Computed values

Crystal  Space group  Functional  Average longitudinal optical (LO) phonon energy [meV]
Sb$_{2}$S$_{3}$  R$\bar{3}$m  r²SCAN+rVV10 and r²SCAN  28
SnGeO$_{3}$  R$\bar{3}$  r²SCAN  38
Ag$_{3}$NbSe$_{4}$  P$\bar{4}$3m  r²SCAN+rVV10 and r²SCAN  24
In$_{7}$RhGeO$_{8}$  F$\bar{4}$3m  r²SCAN  51